DFT results

* gaseous B(allyl)Cl2, name: (allyl)dichloroborane: ωB97M-V//ωB97X-D3(BJ) C 2p character of the orbital vacated on vertical ionization 88 %, rms radius of the hole orbital for vertical ionization 1.6 Å